First-principles data

According to r²SCAN, hexagonal Ca3PdIn3Ge2 (#189) has a mean Bader basin volume (Ca) of 14.3 Å³, a mean Bader basin volume (Pd) of 25.6 Å³, a mean Bader basin volume (In) of 25.0 Å³ and a mean Bader basin volume (Ge) of 31.6 Å³.
According to r²SCAN+rVV10 shifted to the HSE06 gap, monoclinic Tl3ScPu2Se6 (#12) has a refractive index at 589 nm (at 28° from c) of 2.97, a refractive index at 589 nm (at 10° from a) of 3.10 and a refractive index at 589 nm (along b) of 3.23.
According to r²SCAN shifted to the HSE06 gap, tetragonal Li6NI2Br (#87) has a refractive index at 589 nm (across c) of 2.05 and a refractive index at 589 nm (along c) of 2.06.
According to r²SCAN, hexagonal Ta4ZnC2As (#187) has a unscreened plasma energy of free electrons of 3.60 eV, a least unscreened plasma energy over polarisations of 3.49 eV, a lowest plasmon of 21.57 eV, a sunlight absorbed by an opaque piece of 45 %, a daylight through a 10 nm film of 24 % and a width of hyperbolic range of 0.00 eV.
According to r²SCAN+rVV10, monoclinic Ba4GeSeBr2 (#10) has a plasma frequency of 0.41 eV, a rms Fermi velocity of 1.85 ×10⁵ m/s, a resistivity times mean free path of 589 ×10⁻¹⁶ Ω m², a lowest plasma frequency of 0.30 eV, a highest plasma frequency of 0.56 eV and a resistivity times mean free path along best axis of 324 ×10⁻¹⁶ Ω m².
According to r²SCAN, orthorhombic Mo5Cr (#65) has an electrons per atom (filled shells, Mo 4d) of 5.2, a band centre from the Fermi level (filled shells, Mo 4d) of -2.93 eV, an electrons per atom (filled shells, Cr 3d) of 5.0 and a band centre from the Fermi level (filled shells, Cr 3d) of -2.25 eV.
At the r²SCAN level, K3PaO4 (P2/c) shows a nearest neighbours (Pa–O) of 2.09 Å and a nearest neighbours (K–O) of 2.61 Å.
According to r²SCAN, CdZn(SCN)4 (I-4) has an elastic constant (C16) of -0.6 GPa.
According to HSE, orthorhombic CaSn2O4 (#74) has a computed band gap of 2.4 eV.
At the r²SCAN level, monoclinic Ba2AgAu (#11) shows a mean Bader charge (Ba) of 1.15 e, a mean Bader charge (Ag) of -1.03 e and a mean Bader charge (Au) of -1.27 e.
At the r²SCAN level, tetragonal Ti3WRh2 (#123) (remark: metallic, and in good metals electrons carry most of the heat) shows a bulk over shear modulus of 2.92, a longitudinal sound speed of 5.51 km/s, a transverse sound speed of 2.67 km/s, a mean sound speed of 3.00 km/s, a Debye temperature of 362 K and a minimum lattice thermal conductivity of 0.99 W/(m K).
According to r²SCAN, Y2AsP (R-3m) has a colour CIELAB (L*) of 66, a colour CIELAB (a*) of 2, a colour CIELAB (b*) of 1 and a colour CIELAB (C*) of 2.
At the r²SCAN level, monoclinic BaYb(CN2)Cl2 (#8) shows a magnetic moment of 0.0 μB/atom.
At the r²SCAN level, Mg4In4Sn5 (I4/m) shows a formation energy of 0.0 eV/atom.
According to r²SCAN, trigonal LaInTeO6 (#163) has a bulk over shear modulus of 2.49, a longitudinal sound speed of 5.79 km/s, a transverse sound speed of 2.96 km/s, a mean sound speed of 3.32 km/s, a Debye temperature of 406 K and a minimum lattice thermal conductivity of 1.1 W/(m K).
At the r²SCAN level, tetragonal LaRh2In (#123) shows a formation energy of -0.6 eV/atom.